{"formula": "InGaAlAs3", "sg": "P3m1", "xc": "PET-OMat-S (machine-learned potential)", "GH [GPa]": 32.63, "E_VRH [GPa]": 82.11, "single-crystal elastic constant C11 [GPa]": 104.0, "single-crystal elastic constant C12 [GPa]": 34.94, "single-crystal elastic constant C13 [GPa]": 28.26, "single-crystal elastic constant C33 [GPa]": 118.5}
{"formula": "Ta2NiPdAl2", "sg": "C2/m", "xc": "SevenNet-l3i5 (machine-learned potential)", "GH [GPa]": 67.76, "E_VRH [GPa]": 180.9, "ν_VRH": 0.335, "longitudinal acoustic velocity (polycrystalline average) [km s⁻¹]": 5.061, "transverse elastic wave velocity in the polycrystal [km s⁻¹]": 2.523, "elastic-constant Debye temperature TD [K]": 340.9}